DFT results

## Fe₂ScF₉ in P3̄m1, no. 164
r2SCAN+U and HSE06 results
max. polar LO freq.: 692 cm^-1

## AgBi₂SbS₆ in R3, no. 146
r2SCAN and r2SCAN+rVV10 results
max. polar LO freq.: 321 cm^-1

## spinel Y₂MgS₄ in Fd3̄m, no. 227
r2SCAN results
max. polar LO freq.: 370 cm^-1

## BaCa2O3 in P-3m1
r2SCAN results
max. polar LO freq.: 515 cm^-1

## Ba₃B₂N₄ in P2₁2₁2₁, no. 19
r2SCAN results
max. polar LO freq.: 1749 cm^-1

## Ag₃PS₄ in P4̄3n, no. 218
r2SCAN results
remark: has imaginary modes
max. polar LO freq.: 524 cm^-1

## ZrBr₂ in P1̄, no. 2
r2SCAN+rVV10 and HSE06 results
max. polar LO freq.: 248 cm^-1

## Cs2Li3GaO4 in Ibam
r2SCAN results
max. polar LO freq.: 647 cm^-1

## Cs3NaMo2O8 in P-3m1
r2SCAN results
max. polar LO freq.: 930 cm^-1

## double perovskite La₂ZnIrO₆
PBEsol+U results
max. polar LO freq.: 633 cm^-1

## Bi2CuO4 in I4cm
r2SCAN and HSE06 results
max. polar LO freq.: 644 cm^-1

## Cu(NH3)2Br in C2/c
r2SCAN and r2SCAN+rVV10 results
max. polar LO freq.: 3434 cm^-1

## Ag₂GeO₃ in Cmc2₁, no. 36
r2SCAN results
max. polar LO freq.: 808 cm^-1

## 2H-MoSe₂
r2SCAN and r2SCAN+rVV10 results
max. polar LO freq.: 354 cm^-1

## Lu₂Hf₂O₇ in C2/m, no. 12
r2SCAN results
max. polar LO freq.: 948 cm^-1

## BaO2 in Pnma
r2SCAN results
max. polar LO freq.: 931 cm^-1